Computed values

Task: estimate the r2SCAN result for an O atom (bonded to 3 In; 3.83 Å from the defect) at interstitial H (charge -1; as a hydroxyl; nearest metals Ga at 2.4 Å, In at 2.8 Å, In at 3.0 Å, In at 3.1 Å and In at 3.1 Å) in a-In–Ga–Zn–O with cation ratio In:Ga:Zn = 10:1:1 (remark: such values missed their lab check; a learned potential made the glass; metals trap two of the electrons, and in HSE06 such forms are almost never as stable as charge +1; includes a lasting rearrangement of the glass).
Answer: ¹⁷O NMR quadrupolar coupling parameter C_Q 5.31 MHz and quadrupolar asymmetry parameter ηQ 0.24

Task: estimate the HSE06 result for As on Al's site in alpha-Al2O3 (R-3c) (charge +1, spin 1/2, about C3 symmetry, nucleus: O with 3 Al at 1.89 to 2.02 Å and 1 As at 2.00 Å, 2.0 Å from the atom with the most spin, mean of 3 alike) (remark: this charge is never the stable one; the sign means little, as η is near 1).
Answer: quadrupolar coupling constant χ of oxygen-17 3.18 MHz and electric field gradient asymmetry parameter 0.99